DFT results

DFT-HSE06 gives zinc germanium phosphide (space group P-4m2) a theoretical smallest direct gap of 1.130 eV. Measurements on ZnGeP2 (phase not stated) find a smallest direct gap of 2.46 eV (120 K, thermoreflectance).
N12 gives SrGeNb$_{2}$O$_{8}$ (space group C2/m) a theoretical smallest direct gap of 4.212 eV.
DD-RSH-CAM gives MgGa2Se2Te2 (space group C2) (+1% biaxial strain in the (100) plane) a theoretical smallest direct gap of 2.575 eV.
DFT-PBEsol gives LuAP (space group P2$_{1}$/m) a theoretical smallest direct gap of 4.115 eV.